Task: estimate the SevenNet-l3i5 (machine-learned potential) result for AgAu6In2 (space group C2/m).
Answer: E_form -0.13 eV per atom

Q: What does PBEsol give for Sn8Ge7Si (space group P3m1) (+1% biaxial strain in the (11-20) plane)?
A: The average DOS within approximately ±0.4 eV of the Fermi level is 0.165 states/eV per atom, the total energy per atom referenced to zero strain is 1.520 meV/atom and the direction-averaged in-plane stress σip (positive for tension) is 0.950 GPa.

Q: What does LDA give for NiAlO₃ (space group R3c)?
A: The calculated band gap Eg is 0.00 eV.

Q: What does PBEsol+D3 give for CO₂-III (at 4 GPa)?
A: The directional harmonic mean hole mass ⟨1/mh*⟩⁻¹ is 2.086 mₑ.

Q: What does MACE-MPA-0 (machine-learned potential) give for RhCsS₂ (space group R3m)?
A: The cell volume per atom is 23.6 Å^3/atom.

Q: What does HSE06+D3 give for C6H8N8O8 (space group C2/m) (at 1.5 GPa)?
A: The me* is 1.39 mₑ.

Q: What does r²SCAN give for CdZnSe₄ (space group P2₁/c) (+6.75% shear deformation between [001] and [010])?
A: The directional harmonic mean hole mass ⟨1/mh*⟩⁻¹ is 0.413 mₑ, the total energy per atom referenced to zero strain is 10.20 meV/atom and the σ_shear is 2.127 GPa.

Q: What does PBEsol give for Ta₃Hf₂Cr₃C₈ (space group P2/m) (+4.5% uniaxial deformation along [001], cell otherwise fixed)?
A: The largest single-site spin moment (m_max) is 1.764 μB and the longitudinal stress in uniaxial tension (+) or compression (−) is 21.22 GPa.

Q: What does MACE-MPA-0 (machine-learned potential) give for Co₆Hf₇ (space group R3̄m) (remark: without LO-TO splitting)?
A: The ω_max(Γ) is 209 cm⁻¹.

Q: What does PBEsol give for NaLiInGaS4 (space group P1)?
A: The ρ_calc is 3.023 g/cm^3, the average nearest-neighbor distance is 2.353 Å, the length of lattice vector a is 6.813 Å, the lattice parameter b is 6.816 Å and the unit-cell parameter c is 13.35 Å.

Q: What does r²SCAN give for MgZn2O3 (space group P3m1) (+2.4% uniaxial strain along [11-20])?
A: The mean lateral strain ε_lat is -0.912 %.

Task: estimate the PBEsol result for CoRh₅ (space group P4/mmm) (-2% uniaxial strain parallel to [001]).
Answer: length of lattice vector a 2.678 Å, unit-cell parameter c 10.84 Å, ρ_calc 12.25 g/cm^3, average nearest-neighbor distance 2.595 Å, minimum first-shell coordination distance d_min of Co 2.536 Å and maximum first-shell Co–neighbour separation r_max 2.678 Å